DFT results

| Formula | Symmetry | Case | Functional | Remark | Result | measured |
|---|---|---|---|---|---|---|
| trigonal LiLuSTe | P3m1 | - | MACE-MPA-0 (machine-learned potential) | - | wavenumber of the lowest-lying optical phonon at the Brillouin zone centre (negative if imaginary) 77.10 cm⁻¹ | - |
| trigonal HfTiSn$_{2}$C$_{4}$ | P3m1 | -2% biaxial strain in the (11-20) plane | r2SCAN meta-GGA | without LO-TO splitting | maximum zone-center phonon frequency (no LO-TO splitting) 760 cm⁻¹ | - |
| wurtzite ZnTe | P6$_{3}$mc | -2.4% biaxial strain in the (10-10) plane | DFT (PBEsol) | doubtful | static relative permittivity 10.7 | unstrained ZnTe (sphalerite, F-43m): static permittivity = 9.67 |
| Z-phase TaCrN | - | - | MACE-MPA-0 (machine-learned potential) | without LO-TO splitting | maximum zone-center phonon frequency (no LO-TO splitting) 408 cm⁻¹ | - |